Calculated properties

At the DFT-PBEsol level, rhombohedral ordered Mg0.25Zn0.75O (R3m) (-1% uniaxial strain along [1-100]) shows a length of lattice vector c of 31.55 Å, a ρ_calc of 4.996 g/cm3, a mean NN distance of 1.969 Å, a shortest Zn nearest-neighbour distance of 1.971 Å, a longest Zn–neighbour distance in the first coordination sphere of 1.980 Å and an average Poisson strain of 0.365 %.

According to DFT-PBE, rhombohedral KYS2 (potassium yttrium sulfide) (R-3m) (+3% uniaxial strain along [1-100], other dimensions held) has a mean NN distance of 2.892 Å, a shortest K nearest-neighbour distance of 3.233 Å and a longest K–neighbour distance in the first coordination sphere of 3.278 Å.